Formula	System	Theory	Remark	Result
the CsCl-type RuAl(110) / 4 atomic planes of hcp Ru(0001) / CsCl-type RuAl(110) junction	listed from the bottom up, matched at 5:10:5 surface cells, strained by up to 3.2%, close-packed rows parallel	r2SCAN	this method missed its lab check; an idealized interface; it has moments that may be an artifact	adhesion work at the Ru/top RuAl interface 4.62 J m-2
W-terminated WC-type WC(0001) / fcc Cu(111) junction	stack order bottom → top, 3:4 coincidence-lattice match, strained by at most 0.1%, twist angle 30° between consecutive crystals' close-packed rows	PBEsol	the same calculation in r2SCAN missed its lab check; an idealized interface	W_adh for WC (bottom)/Cu (top) 3.69 J m-2
Os2Al3-type Ru2Al3(110) / 4 atomic planes of hcp Ru(0001) / Os2Al3-type Ru2Al3(110) junction	stacking sequence from the bottom, 3:15:3 surface-cell match, coherency strain at most 2.3%, relative azimuthal rotation of close-packed rows between neighbours 25° then 25°	r2SCAN	this method missed its lab check; an idealized interface	adhesion work at the Ru/top Ru2Al3 interface 3.97 J m-2
the C11b MoSi2(110) / 4 atomic planes of rock-salt TiN(001) / C11b MoSi2(110) junction	listed from the bottom up, matched at 6:12:6 surface cells, strained by up to 2.5%, each crystal's close-packed rows turned from the last one's by 3° then 3°	PBEsol	the same calculation in r2SCAN missed its lab check; an idealized interface	W_a, TiN/overlying MoSi2 interface 1.46 J m-2
the fcc Cu(111) / P-3m1 Pt2Al3(11-20) junction	listed from the bottom up, matched at 20:3 surface cells, strained by up to 1.1%, each crystal's close-packed rows turned from the last one's by 14°	PBEsol	the same calculation in r2SCAN missed its lab check; an idealized interface	work of adhesion between lower copper and upper Pt2Al3 2.56 J m-2
coincidence interface of Cu(111) with W(110)	CSL-type match of 10:8 surface cells, in-plane rotation 5.3°, W strain -0.3% and -2.3%	PBEsol	the same calculation in r2SCAN missed its lab check; an idealized interface	interfacial work of adhesion 4.01 J m-2
the bcc W(110) / 4 atomic planes of bcc Ta(110) / hcp Ru(0001) junction	listed from the bottom up, matched at 5:5:6 surface cells, strained by up to 2.7%, each crystal's close-packed rows turned from the last one's by 0° then 19°	r2SCAN	this method missed its lab check; an idealized interface	work of adhesion (between the lower W and the Ta) 6.47 J/m²; work of adhesion between the tantalum and the upper ruthenium 5.16 J m-2
hcp Ru(0001) / D022 Al3Hf(112) junction	stack order bottom → top, 14:3 coincidence-lattice match, strained by at most 2.9%, twist angle 25° between consecutive crystals' close-packed rows	RPBE	the same calculation in r2SCAN missed its lab check; an idealized interface	work of adhesion between lower ruthenium and upper Al3Hf 3.44 J m-2
bcc W(110) / Ti-terminated C49 TiSi2(010) junction	layers bottom-up, 9:5 surface cells, max. strain 1.8%, close-packed directions parallel	PBEsol	the same calculation in r2SCAN missed its lab check; an idealized interface; a lower structure may exist	work of adhesion between lower tungsten and upper TiSi2 4.48 J m-2
the fcc Cu(111) / 7 atomic planes of N-terminated rock-salt TiN(111) / hcp Ru(0001) junction	listed from the bottom up, matched at 13:9:12 surface cells, strained by up to 2.5%, each crystal's close-packed rows turned from the last one's by 14° then 30°	r2SCAN	this method missed its lab check; an idealized interface	work of adhesion (W_adh) of the TiN interlayer to the lower Cu 1.84 J m-2; work of adhesion per unit area of the upper Ru to the TiN 2.64 J m-2
C40 NbSi2(0001) / 7 atomic planes of Ta-terminated rock-salt TaN(111) / C40 NbSi2(0001) junction	stacking sequence from the bottom, 3:7:3 surface-cell match, coherency strain at most 0.6%, relative azimuthal rotation of close-packed rows between neighbours 17° then 17°	r2SCAN	this method missed its lab check; an idealized interface; it has moments that may be an artifact	W_a, TaN/overlying NbSi2 interface 4.62 J m-2
coincidence interface of Cu(111) with C-terminated 3C-SiC(-1-1-1)	13:9 surface unit cells, twist angle 13.9°, in-plane strain in SiC of -1.4% and -1.4%	PBEsol	the same calculation in r2SCAN missed its lab check; an idealized interface	interfacial work of adhesion 3.66 J m-2
fcc Ir(111)/TaN(111)/fcc Ir(111) junction with 3 atomic layers of Ta-terminated rock-salt TaN	written from the bottom layer up, lattice-matched with 4:3:4 surface cells, strains up to 0.7%, close-packed rows misoriented by 30° at the lower interface and 30° at the upper, upper lead in the same crystal orientation as the lower	RPBE	the same calculation in r2SCAN missed its lab check; an idealized interface	work of adhesion per unit area of the upper Ir to the TaN 5.37 J m-2
Cu(111)/NiSi(010) interface (fcc/MnP structure)	stack order bottom → top, 16:3 coincidence-lattice match, strained by at most 2.4%, twist angle 9° between consecutive crystals' close-packed rows	RPBE	the same calculation in r2SCAN missed its lab check; an idealized interface	work of adhesion between lower copper and upper NiSi 2.00 J m-2
bcc Mo(110) / 4 atomic planes of hcp Ti(0001) / fcc Cu(111) junction	stacking sequence from the bottom, 10:9:12 surface-cell match, coherency strain at most 1.9%, relative azimuthal rotation of close-packed rows between neighbours 0° then 29°	PBEsol	the same calculation in r2SCAN missed its lab check; an idealized interface	work of adhesion (between the lower Mo and the Ti) 5.09 J/m²; work of adhesion between the titanium and the upper copper 3.61 J m-2
the Al-terminated θ-CuAl2(110) / 4 atomic planes of hcp Ru(0001) / Al-terminated θ-CuAl2(110) junction	listed from the bottom up, matched at 1:3:1 surface cells, strained by up to 3.1%, close-packed rows parallel	PBEsol	the same calculation in r2SCAN missed its lab check; an idealized interface	adhesion work at the Ru/top CuAl2 interface 3.75 J m-2